bare Cu(111), ordered monolayer of the thiol C8H18S (R-SH → RS* + ½ H2, R = octyl)
functional: rev-vdW-DF2
remark: not checked against measurements; without the metal adatoms that real thiolates bind; a small difference, which magnifies errors
differential reaction energy per molecule from 3.64 to 4.55 molecules/nm² (negative = favorable): -1.6 eV
differential reaction energy per molecule from 4.55 to 5.21 molecules/nm² (negative = favorable): -1.5 eV

amorphous SiO2 with 4.1 OH per 100 Å² of surface, inhibitor layer of 2,2,6,6-tetramethyl-3,5-heptanedione (enol) (bound by Hthd + OH* → C11H19O2* + H2O), 1.45 nm² surface unit cell
functional: rev-vdW-DF2//r2SCAN+rVV10
remark: r2SCAN+rVV10 missed its lab check on layers' densities and losses; one patch of a glass that a learned potential made; the full layer is unfavourable at 200 °C and 100 Pa; the slab has a lower form
reaction energy per newly adsorbed molecule as the surface density rises from 0.7 to 1.4 molecules/nm²: 0.31 eV
reaction energy per newly adsorbed molecule as the surface density rises from 1.4 to 2.1 molecules/nm²: 1.59 eV

pristine (110) facet of W, ordered monolayer of the alcohol C8H18O (R-OH → RO* + ½ H2, R = octyl)
functional: rev-vdW-DF2
remark: not checked against measurements; a small difference, which magnifies errors
differential reaction energy per molecule from 3.54 to 4.04 molecules/nm² (negative = favorable): -2.0 eV
differential reaction energy per molecule from 4.04 to 4.72 molecules/nm² (negative = favorable): -1.9 eV